Simulation summary

formula & case & method & remark & result \\
\hline
amorphous TiO2 with 4.1 OH per nm² & inhibitor layer of butanethiol (bound by BuSH + OH* → C4H9S* + H2O), 1.46 nm² cell & optB88-vdW//r2SCAN+rVV10 & r2SCAN+rVV10 missed its lab check on layers' densities and losses; one patch of a glass that a learned potential made; the full layer is unfavourable at 200 °C and 100 Pa & reaction energy per added molecule (from 2 to 2.7 per nm²) 0.03 eV; reaction energy per added molecule (from 2.7 to 3.4 per nm²) 0.34 eV \\
reaction InCl2Br(g) + e⁻ → InCl2(g) + Br⁻(g) & - & ωB97M-V//ωB97X-D3(BJ) & not checked against measurements & thermochemical threshold energy at 0 K -0.10 eV \\
a-InGaZnO4 & O atom (neighbours Ga at 1.89 Å (which has 4 O), Zn at 2.01 Å (4 O), Zn at 2.11 Å (4 O), In at 2.17 Å (5 O); 2.4 Å from the defect) at an O vacancy holding one H (charge +1; as H on metal; the missing O was bonded to 2 In and 1 Zn; nearest metals In at 2.1 Å, In at 2.1 Å, Zn at 2.3 Å, Ga at 2.9 Å and Zn at 3.1 Å) & HSE06 on r2SCAN geometries & such values missed their lab check; a learned potential made the glass; the structure isn't a minimum in HSE06 & quadrupole coupling C_Q of ¹⁷O -1.54 MHz; field-gradient asymmetry η 0.81 \\
gas-phase dissociative electron attachment e⁻ + AlH2(nPr) → AlH2 + nPr⁻ & - & ωB97M-V//ωB97X-D3(BJ) & not checked against measurements & thermochemical threshold energy at 0 K 3.42 eV \\
hydrogen-passivated silicon (001) 2×1 surface at +1.5% strain parallel to the surface & reaction H* + H* → H2(g) (recombinative desorption) at neighbouring atoms of two dimers in one row (Si-H and Si-H), 2.44 nm² cell & transition-state theory on RPBE//r2SCAN+rVV10 & r2SCAN+rVV10 missed its lab check on barriers & log10 of the rate constant of crossing the barrier in s⁻¹ (400 °C) -1.7; log10 of the rate constant of crossing the barrier in s⁻¹ (600 °C) 1.9; log10 of the rate constant of crossing the barrier in s⁻¹ (800 °C) 4.2; log10 of the rate constant of crossing the barrier in s⁻¹ (1000 °C) 5.8 \\
isolated Mg⁰–Ar⁰ atom pair & lowest electronic state found, classical scattering by the repulsive part of the potential, by centre-of-mass energy & scalar-relativistic r2SCAN & not checked against measurements & momentum-transfer cross section (at 100 eV) 3.12 Å²; momentum-transfer cross section (at 300 eV) 1.56 Å²; momentum-transfer cross section (at 1000 eV) 0.706 Å²; momentum-transfer cross section (at 3000 eV) 0.287 Å² \\
reaction Rh(C2H4)2(Cp)* + O* → Rh(cyclo[CCHCHCHCH])(C2H4)2* + OH* on Rh(111) precovered with 5.1 O per nm² & 1.57 nm² cell & harmonic transition-state theory on RPBE//rev-vdW-DF2 & may be too fast, as any rise to the separated fragments isn't counted & log10 of the forward rate constant in s⁻¹ (200 °C, per site at unit coverages) 1.4; log10 of the forward rate constant in s⁻¹ (300 °C, per site at unit coverages) 3.4; log10 of the forward rate constant in s⁻¹ (400 °C, per site at unit coverages) 4.8 \\
bare, unpassivated (110) RuAl & Co atom (in C2CoNO3; bonded to 2 C and N, and to 2 Al of the surface) of reacted Co(CO)3(NO) (split into C2CoNO3 (on Al and Ru) and CO (on Ru)), coverage 1.00 per nm² & r2SCAN on r2SCAN+rVV10 geometries & other products may be lower & Bader charge of Co (ground state) 0.09 e; Bader charge of Co (with the core hole, counting its charge) 0.08 e; adsorbate's gain of Bader electrons with the core hole (which overstates the charge transfer) 0.85 \\